Computed values

Compound & Space group & System & Theory & Remark & Result \\
\hline
Ta2CrB6 & P6/mmm & Al substituting for B (site 1 of 2), 1 in 24 & HSE & - & average DOS within approximately ±0.4 eV of the Fermi level 0.193 states/eV per atom; spin polarization near EF -4.65 %; net spin magnetic moment per cell 10.25 Bohr magnetons; highest spin moment of any atom 2.837 Bohr magnetons \\
Sc₂Rh₄Cu₂B & #139 & - & BEEF-vdW & - & average DOS within approximately ±0.4 eV of the Fermi level 0.343 states/eV per atom \\
ZnInGeAs₃ & #8 & - & HSE & - & average DOS within approximately ±0.4 eV of the Fermi level 0.018 states/eV per atom \\
Sr3Au2In7 & C2/m & - & r²SCAN+SOC & - & average DOS within approximately ±0.4 eV of the Fermi level 0.391 states/eV per atom \\
NiAl (nickel monoaluminide) & #141 & neutral aluminum monovacancy (V_Al), supercell size: 36 atoms & HSE & - & average DOS within approximately ±0.4 eV of the Fermi level 0.254 states/eV per atom \\
TaRh₂ & #12 & - & HISS & - & average DOS within approximately ±0.4 eV of the Fermi level 0.541 states/eV per atom \\
ordered Y₂Hf₀.₅Ti₀.₅IrSi₂ & #121 & - & r²SCAN & doubtful & average DOS within approximately ±0.4 eV of the Fermi level 0.568 states/eV per atom; highest spin moment of any atom 0.376 Bohr magnetons; ΔH_mix relative to Y₂TiIrSi₂ (P4̄m2) and Y₂HfIrSi₂ (P4̄m2) 2.015 meV atom⁻¹ \\
Ru₄Ir & #187 & cobalt on the ruthenium site (Co_Ru) (site 4 of 5), 12.5% Co substitution & LDA & - & average DOS within approximately ±0.4 eV of the Fermi level 0.937 states/eV per atom; spin polarization near EF -0.80 %; net spin magnetic moment per cell 1.059 Bohr magnetons; highest spin moment of any atom 1.054 Bohr magnetons \\
Nb₅Se₄ & #87 & tin on the niobium site (Sn_Nb) (12-fold site), 1 of 15 replaced & GFN1-xTB (tight binding) & - & average DOS within approximately ±0.4 eV of the Fermi level 1.378 states/eV per atom \\
Pd₂CuIn & #123 & neutral copper monovacancy (V_Cu), supercell size: 32 atoms & HSE & - & average DOS within approximately ±0.4 eV of the Fermi level 0.199 states/eV per atom \\
WTiV₂O₈ & #65 & tantalum on the vanadium site (Ta_V), 1 of 4 replaced & GGA-PBEsol & - & average DOS within approximately ±0.4 eV of the Fermi level 0.446 states/eV per atom; spin polarization near EF 41.49 %; net spin magnetic moment per cell 6.061 Bohr magnetons; highest spin moment of any atom 1.459 Bohr magnetons \\
Ti₆Co₇Al₁₆ & #225 & ruthenium on the cobalt site (Ru_Co) (site 1 of 2), 1 of 7 replaced & optB88-vdW & - & average DOS within approximately ±0.4 eV of the Fermi level 0.775 states/eV per atom; spin polarization near EF -4.46 %; net spin magnetic moment per cell 1.563 Bohr magnetons; highest spin moment of any atom 0.140 Bohr magnetons \\
CaPtGe & #44 & zinc on the platinum site (Zn_Pt), 1 of 8 replaced & HSE & - & average DOS within approximately ±0.4 eV of the Fermi level 0.239 states/eV per atom \\
WCoGe & P31m & Sn substituting for Ge (9-fold site), 1 in 9 & r²SCAN & - & average DOS within approximately ±0.4 eV of the Fermi level 0.651 states/eV per atom; spin polarization near EF -26.55 %; net spin magnetic moment per cell 14.11 Bohr magnetons; highest spin moment of any atom 1.204 Bohr magnetons \\
La₄Co₂ZnCd₂ & #6 & - & GGA-PBEsol & - & average DOS within approximately ±0.4 eV of the Fermi level 0.891 states/eV per atom \\
Ti₆V₆CrCu₂ & #69 & - & optPBE-vdW & - & average DOS within approximately ±0.4 eV of the Fermi level 1.342 states/eV per atom \\
TaRuGe & #187 & neutral germanium monovacancy (V_Ge), supercell size: 36 atoms & GGA-PBEsol & - & average DOS within approximately ±0.4 eV of the Fermi level 0.600 states/eV per atom \\
V6AlGe & Pm-3 & As substituting for Ge, 1 in 4 & BEEF-vdW & - & average DOS within approximately ±0.4 eV of the Fermi level 1.360 states/eV per atom; spin polarization near EF -5.69 %; net spin magnetic moment per cell 4.445 Bohr magnetons; highest spin moment of any atom 0.156 Bohr magnetons \\
ordered PtSSe₀.₇₅Te₀.₂₅ & #156 & neutral hydrogen in an interstitial position (Hᵢ), supercell size: 36 atoms & HSE & - & average DOS within approximately ±0.4 eV of the Fermi level 0.181 states/eV per atom \\
RhCuAl₂ & #225 & neutral antisite copper on the aluminum sublattice (Cu_Al), supercell size: 32 atoms & GGA-PBEsol & - & average DOS within approximately ±0.4 eV of the Fermi level 0.369 states/eV per atom \\
BeAg2SnTe4 & I-42m & - & HSE & doubtful: the average over energy may be far from the value at the Fermi level itself, and can even change the other way & average DOS within approximately ±0.4 eV of the Fermi level 0.066 states/eV per atom \\
CaMg8Rh4 & C2/m & neutral Mg vacancy (next to 1 Ca, 5 Mg and 4 Rh), 26-atom cell & GGA-PBEsol & - & average DOS within approximately ±0.4 eV of the Fermi level 0.528 states/eV per atom \\
YSc2Pt9 & P4/mmm & Ta substituting for Sc, 1 in 4 & BEEF-vdW & - & average DOS within approximately ±0.4 eV of the Fermi level 0.547 states/eV per atom \\
RbNaHgF₆ & #149 & - & HSE & doubtful: the average over energy may be far from the value at the Fermi level itself, and can even change the other way & average DOS within approximately ±0.4 eV of the Fermi level 0.617 states/eV per atom \\